Simulation summary

| formula | symmetry | method | result |
|---|---|---|---|
| VMo2Cr3 | Cmmm | r2SCAN meta-GGA | site moments (V) -1.15 μB; site moments (Mo) -0.59 μB |
| Ba4GaGe3 | Pmm2 | r2SCAN meta-GGA | site moments (Ga) 0.08 μB |
| Ac<sub>2</sub>MnScO<sub>6</sub> | P4/mmm, no. 123 | r2SCAN+U | site moments (Mn) 3.40 μB |
| BaPuCl<sub>4</sub> | C2/c, no. 15 | r2SCAN+rVV10 | site moments (Pu) 5.38 μB |
| EuPuN<sub>2</sub> | R-3m, no. 166 | r2SCAN meta-GGA | site moments (Eu) 6.53 μB; site moments (Pu) 3.89 μB; site moments (N) -0.24 μB |
| C16H20MnN6O8 | P-1 | r2SCAN+rVV10 | site moments (Mn) 4.19 μB |
| U4TiO4Se4 | C2/m | r2SCAN meta-GGA | site moments (Ti) 0.72 μB |
| Co<sub>3</sub>NiSb<sub>12</sub> | R-3, no. 148 | r2SCAN meta-GGA | site moments (Co) 0.22 μB; site moments (Ni) 0.16 μB |